an adlayer of Al(CH3) on Ru(0001), 1.02 nm² cell by r²SCAN+rVV10//rev-vdW-DF2 (remark: not checked against measurements) → mean formation energy per adsorbate (1.0 per nm², against Al(s), CH4(g) and H2(g)) -1.07 eV, mean formation energy per adsorbate (5.9 per nm², against Al(s), CH4(g) and H2(g)) -1.34 eV, mean formation energy per adsorbate (6.9 per nm², against Al(s), CH4(g) and H2(g)) -1.35 eV, mean formation energy per adsorbate (8.8 per nm², against Al(s), CH4(g) and H2(g)) -1.21 eV, mean formation energy per adsorbate (9.8 per nm², against Al(s), CH4(g) and H2(g)) -1.08 eV, mean formation energy per adsorbate (11.8 per nm², against Al(s), CH4(g) and H2(g)) -0.65 eV
bare Cu(100) surface, ordered monolayer of the thiol C2H6S (R-SH → RS* + ½ H2, R = ethyl), 3.94 molecules/nm², 1 per cell by rev-vdW-DF2 (remark: not checked against measurements; without the metal adatoms that real thiolates bind) → reaction energy per molecule (from the uncoated surface and the gas, negative if favourable) -1.55 eV, reaction energy per area (from the uncoated surface and the gas, negative if favourable) -6.1 eV/nm²